First-principles data

LaMnZn<sub>2</sub> [#123]
functional: SevenNet-l3i5 (machine-learned potential)
bulk modulus B<sub>0</sub>: 55 GPa

Cd<sub>2</sub>PCl [#160]
functional: PBE+D3(BJ)
bulk modulus B<sub>0</sub>: 33 GPa

CoZnO<sub>2</sub> [#156]
functional: rigid-ion Morse (force field)
remark: not the ground state
bulk modulus B<sub>0</sub>: 133 GPa

Ga<sub>2</sub>ScAlO<sub>6</sub> [#146]
functional: SevenNet-0 (machine-learned potential)
bulk modulus B<sub>0</sub>: 195 GPa

Mo4Se4TeS3 [Cm]
functional: PET-OMAD-S+D3(BJ) (machine-learned potential)
bulk modulus B<sub>0</sub>: 72 GPa

Fe<sub>5</sub>Ni [#65]
functional: EAM (force field)
bulk modulus B<sub>0</sub>: 194 GPa

MoTiBa2O6 [Fm-3m]
functional: CHGNet 0.3.0 (machine-learned potential)
bulk modulus B<sub>0</sub>: 138 GPa

KLi<sub>2</sub>BN<sub>2</sub> [#139]
functional: DFT-LDA
bulk modulus B<sub>0</sub>: 67 GPa